DFT results

hexagonal Co5Cu [#187]
functional: PBEsol
average DOS within approximately ±0.2 eV of the Fermi level: 0.874 states/eV per atom
spin polarisation in the vicinity of the Fermi level: -61.45 %
largest local magnetic moment (spin contribution): 1.656 Bohr magnetons

rhombohedral Fe2O6SrTi [#155]
functional: AM05
remark: not the ground state
average DOS within approximately ±0.2 eV of the Fermi level: 0.451 states/eV per atom
spin polarisation in the vicinity of the Fermi level: -66.11 %
largest local magnetic moment (spin contribution): 2.587 Bohr magnetons

rhombohedral Co3NiSi4 [#146]
functional: LDA
average DOS within approximately ±0.2 eV of the Fermi level: 0.376 states/eV per atom

orthorhombic Ag5NiSn2 [#25], +1.6% uniaxial strain parallel to [001]
functional: LDA
average DOS within approximately ±0.2 eV of the Fermi level: 0.329 states/eV per atom
total energy per atom referenced to zero strain: 1.277 meV per atom
uniaxial stress (+ tensile, − compressive): 1.353 GPa

Ta4NbN5 [P-6m2]
functional: r2SCAN
average DOS within approximately ±0.2 eV of the Fermi level: 0.031 states/eV per atom

orthorhombic B3N4Sc [#44], same cell size and shape as AlB3N4
functional: LDA
average DOS within approximately ±0.2 eV of the Fermi level: 0.198 states/eV per atom

cubic tetranickel nitride
functional: PBE
average DOS within approximately ±0.2 eV of the Fermi level: 1.522 states/eV per atom
spin polarisation in the vicinity of the Fermi level: -44.70 %
largest local magnetic moment (spin contribution): 0.658 Bohr magnetons

trigonal Ag2CuSn [#156]
functional: r2SCAN
average DOS within approximately ±0.2 eV of the Fermi level: 0.340 states/eV per atom

rhombohedral C2NbTa [#166]
functional: r2SCAN
average DOS within approximately ±0.2 eV of the Fermi level: 0.327 states/eV per atom
Fermi velocity averaged over the Fermi surface: 7.680 10⁵ m/s

orthorhombic NbSi4Ti [#38]
functional: PBE
average DOS within approximately ±0.2 eV of the Fermi level: 0.415 states/eV per atom

RhCu [P-6m2]
functional: SCAN
average DOS within approximately ±0.2 eV of the Fermi level: 0.981 states/eV per atom
Fermi velocity averaged over the Fermi surface: 3.706 10⁵ m/s
spin polarisation in the vicinity of the Fermi level: -39.94 %
largest local magnetic moment (spin contribution): 0.485 Bohr magnetons

B4N3As [Pmm2]
functional: PBE+D4
average DOS within approximately ±0.2 eV of the Fermi level: 0.051 states/eV per atom